DFT results

a regular Si-Si bond with an added H atom near the SiO2/Si0.75Ge0.25(001) interface, Si0.75Ge0.25 strained to Si (1.6 Å into the Si0.75Ge0.25 from interface 1) was studied in HISS (remark: one site in one model; its depth differs with its charge; the same calculation in HSE06 missed its lab check), where its (+1/-1) charge transition level above the VBM of Si0.75Ge0.25 equals 0.82 eV.